DFT results

## K3RhAs (P4/nmm)
DFT-PBEsol results
net magnetic moment μ: 0.00 μB/atom

## BiBeH2BO5 (#1)
DFT-r2SCAN results
net magnetic moment μ: 0.00 μB/atom

## intermetallic MgAg7 (#139)
DFT-r2SCAN results
net magnetic moment μ: 0.00 μB/atom

## potassium bromate (KBrO3) (#160)
DFT-HSE06 results
net magnetic moment μ: 0.00 μB/atom

## SrGe3 (Pm-3m)
DFT-r2SCAN results
net magnetic moment μ: 0.00 μB/atom

## vanadium technetium ruthenium silicide (V2Tc2RuSi) (#65)
DFT-PBEsol results
net magnetic moment μ: 0.00 μB/atom

## gold lead antimonide (AuPbSb) (#186)
r²SCAN+rVV10 results
net magnetic moment μ: 0.00 μB/atom

## cadmium gallium aluminum telluride (CdGaAlTe4) (#82)
DFT-HSE06 results
net magnetic moment μ: 0.00 μB/atom

## iron scandium telluride (FeSc2Te2) (#122)
DFT-r2SCAN results
net magnetic moment μ: 0.00 μB/atom

## potassium copper tantalum sulfide (KCu2TaS4) (#40)
DFT-r2SCAN results
net magnetic moment μ: 0.00 μB/atom

## HgBeBr4 (P-42c)
HSE06+D3 results
net magnetic moment μ: 0.00 μB/atom

## rubidium gold phosphide (RbAu5P2) (#160)
DFT-r2SCAN results
net magnetic moment μ: 0.00 μB/atom